Simulation summary

fluorite-type PtAl2, In(Pt) center, site fraction 1/16 by MS0 => electronic density of states near the Fermi level (within about 0.4 eV) 0.358 states/eV per atom
Au4 Cu5 Ti1 in #12 by EAM (force field) => volume per atom 14.5 Å^3/atom
Bi2 Br1 Cl1 O2 in #99, Hf(Bi) center (site 2 of 2), site fraction 1/8 by LDA (remark: doubtful) => cell spin magnetic moment 0.002 μB, largest single-site spin moment (m_max) 0.000 μB
Ag1 Al2 Mg1 Sr1 (010) surface in #44, 6.8 Å slab by HSE12s (remark: doubtful: it includes the strain energy of another functional's geometry) => γ_surf 0.87 J/m^2
Ba1 In3 Mg1 (100) surface in #119, 7.2 Å slab by vdW-DF-C09 => electronic density of states near the Fermi level (within about 0.2 eV) 0.813 states/eV per atom
Hf3 S1 Se1 Te4 in #156, V(Hf)× center (next to 3 S), 36-atom host supercell, chemical potentials taken from the elemental phases by rev-vdW-DF2 (remark: doubtful: it includes the strain energy of another functional's geometry) => defect formation enthalpy ΔH_f 4.48 eV
Cd3Zn2Se2Te3 in R3m by BEEF-vdW => calculated minimum direct band gap 0.395 eV
Mg1 Sr2 Zn1 (110) surface in #225, 8.4 Å slab by r2SCAN => mean nearest-neighbour (NN) spacing 3.385 Å, separation of the film's two opposite outermost atomic planes 5.962 Å, minimum interatomic distance 3.193 Å
Se4 Ti1 Zr1 in #10 by HSE03 (remark: doubtful: the average over energy may be far from the value at the Fermi level itself, and can even change the other way) => electronic density of states near the Fermi level (within about 0.4 eV) 0.081 states/eV per atom
Cl6 In1 Mg1 V1 in #149 by PBEsol+DMFT => max. long-lived d moment (PM state) 2.882 μB, largest instantaneous d-shell magnetic moment 3.030 μB
Al1 In3 P2 Sb2 in #42, In(Al)× center, simulation box of 32 atoms by evGW0@r²SCAN => calculated widest band gap in the vicinity of the Fermi level 0.437 eV, calculated HOMO-LUMO gap 0.437 eV
Al1 Co2 Si2 in #164, Be(Si) center, doped with 16.7% beryllium by HSE03 => electronic density of states near the Fermi level (within about 0.4 eV) 0.395 states/eV per atom